DFT results

Within r2SCAN+rVV10, a free-standing (-201) film of 6 cation layers cut from β (C2/m) Ga2O3 (indexed on a 12.2 × 3.0 × 5.8 Å cell, 2×1 cell, with 2 × (O replaced by NH) on each face per 45 Å² cell) (remark: not checked against measurements; sensitive to the arrangement of H) is found to have an unsigned vacuum potential jump ΔV_vac between opposite faces of 0.01 eV and a change in ionization potential relative to the bare film (from the bulk VBM, averaged over both surfaces) of -1.33 eV.

Pt-substitutional Ta in freestanding ML 1T-PtSe2 was studied in r2SCAN+rVV10 (remark: not checked against measurements), where its formation energy when neutral (from bcc Ta and fcc Pt) equals -0.57 eV.